Computed values

| compound | space group | system | method | remark | IP [eV] | measured |
|---|---|---|---|---|---|---|
| Pt2Se3Te | - | isolated sheet | HSE06+D3(BJ) | - | 5.56 | - |
| alpha-AgVO3 | C2/c | (001) surface, 7.9 Å film | hybrid DFT (HSE06) | - | 7.64 | - |
| Sr3PbTe4 | P4/mmm | (110) surface, 6.6 Å film | DFT-PBEsol | - | 4.68 | - |
| RhBr3 | - | sulfur dopant on a bromine site in a sheet, 1 of 24 replaced | DFT-PBEsol | - | 5.90 | - |
| CoCuS2 | - | (11-20)-cut slab, slab thickness of about 12 Å, surface indexed in the ordered cell | DFT (r2SCAN) | - | 5.59 | - |
| (001)-oriented GaNaAs surface | C2/m, monoclinic | 21.3 Å thick layer | DFT-PBEsol | - | 2.91 | - |
| (100)-oriented BiTl5Se4 surface | C2/m, monoclinic | 8.4 Å thick layer | hybrid DFT (HSE06) | - | 4.51 | - |
| (11-20)-oriented Cd3Mg2Se3Te2 surface | R3m, rhombohedral | 8.8 Å thick layer | TM | - | 5.66 | - |
| rock-salt NaCl | Fm-3m | (001) surface, 8.4 Å film | DFT-PBEsol | - | 6.70 | NaCl (Fm-3m): ionisation energy = 9 eV |
| (100)-oriented ScAsS surface | P4/nmm, tetragonal | 10.9 Å thick layer | DFT-PBEsol | - | 4.99 | - |
| (110)-oriented AlIn2P3 surface | Cmc2_1, orthorhombic | 8.0 Å thick layer | DFT (LDA) | - | 5.72 | - |
| (010)-oriented ZrSnS3 surface | Pnma, orthorhombic | 3.7 Å thick layer | DFT-PBEsol | - | 6.26 | - |
| (100)-oriented Zn3Hg2S4Se surface | I-4m2, tetragonal | 3.9 Å thick layer | DFT (LDA) | - | 5.94 | - |
| (100)-oriented YSrSe2F surface | P4/nmm, tetragonal | 8.1 Å thick layer | DFT (r2SCAN) | - | 4.86 | - |
| In2AsSb | Pmc21 | (110) surface, 15.4 Å film | DFT (r2SCAN) | - | 4.87 | - |
| In5AsSb4 | Cm | (010) surface, 4.6 Å film | r2SCAN+D3(BJ)-ATM | - | 5.07 | - |
| (001)-oriented Ag2K2GeSe4 surface | Fddd, orthorhombic | 10.7 Å thick layer | hybrid DFT (HSE06) | - | 5.37 | - |
| Ge3Si | I-42d | (110) surface, 15.9 Å film, hydrogen-capped | HISS | - | 4.88 | - |
| (100)-oriented AlBaSiF surface | P4/nmm, tetragonal | 16.8 Å thick layer | HISS | - | 3.40 | - |
| (11-20)-oriented TlKO2 surface | R-3m, rhombohedral | 8.6 Å thick layer | mBEEF | - | 4.85 | - |
| (010)-oriented Li2TeS3 surface | P2_1/c, monoclinic | 5.7 Å thick layer | DFT-PBEsol | - | 4.95 | - |
| (110)-oriented SnGe3 surface | I-42d, tetragonal | 10.4 Å slab, dangling bonds saturated with H | hybrid DFT (HSE06) | - | 4.65 | - |
| Mo3S2Se4 | Cm | sheet, 1 layer | HISS | doubtful | 5.86 | - |
| (0001)-oriented Lu2O3 surface | R-3c, rhombohedral | 7.4 Å thick layer | HISS | - | 5.25 | - |